A sheet of WMoS2Te2 (Pm) (1 layer) was studied in rVV10, where its cleavage energy equals 0.29 J m-2.
B substituting for Ga (B_Ga) (site 2 of 2) in monoclinic CaGa4O7 (No. 15) (1 in 16) was studied in r²SCAN, where its ΔE_sub equals -0.53 eV.